First-principles data

* Ga<sub>4</sub>GeSiTe<sub>2</sub> (I-4, #82): r2SCAN with spin-orbit coupling r2SCAN valence-band split-off energy 0.475 eV, r2SCAN spin splitting at the valence band maximum 0.000 meV, Rashba parameter at the VBM (r2SCAN) 0.07 eV Å, conduction-band-edge spin splitting calculated with r²SCAN 1 meV, r2SCAN Rashba coefficient α<sub>R</sub> at the CBM 0.11 eV Å